Computed values

Calculations on AlN, layered hexagonal, buckling suppressed by constraint, cation-site dopants Li (2.08%) and Hf (4.17%) (cell and ions relaxed to zero stress, single Al45Hf2LiN48 SQS cell) with HSE06 on r2SCAN+rVV10 geometries (remark: not checked against measurements) yield a VBO vs. wurtzite phase, anion-site alignment of 0.47 eV and a conduction-band offset relative to the wurtzite phase, aligned at the anions of 0.30 eV.
Calculations on ZB AlN containing 4.17% boron and 4.17% yttrium (cation basis) (cell and ions relaxed to zero stress, single Al44B2Y2N48 SQS cell) with HSE06 on r2SCAN+rVV10 geometries (remark: not checked against measurements) yield a VBO vs. wurtzite phase, anion-site alignment of 0.15 eV and a conduction-band offset relative to the wurtzite phase, aligned at the anions of -1.08 eV.
With HSE06 on r2SCAN+rVV10 geometries, we obtain for GaN, layered hexagonal, buckling suppressed by constraint, cation-site dopants Be (8.33%) and Sn (8.33%) (cell and ions relaxed to zero stress, single Ga40Be4Sn4N48 SQS cell) (remark: not checked against measurements) a VBO vs. wurtzite phase, anion-site alignment of 0.41 eV and a conduction-band offset relative to the wurtzite phase, aligned at the anions of 0.10 eV.
With HSE06 on r2SCAN+rVV10 geometries, we obtain for layered hexagonal (held flat) ZnS with Ca on 25% of the cation sites (stress-free, one quasi-random Zn36Ca12S48 cell) (remark: not checked against measurements) a VBO vs. wurtzite phase, anion-site alignment of 0.35 eV and a conduction-band offset relative to the wurtzite phase, aligned at the anions of -0.28 eV.
With HSE06 on r2SCAN+rVV10 geometries, we obtain for ZB AlN containing 12.5% lithium and 25% silicon (cation basis) (cell and ions relaxed to zero stress, single Al30Si12Li6N48 SQS cell) (remark: not checked against measurements) a VBO vs. wurtzite phase, anion-site alignment of 0.51 eV and a conduction-band offset relative to the wurtzite phase, aligned at the anions of -1.01 eV.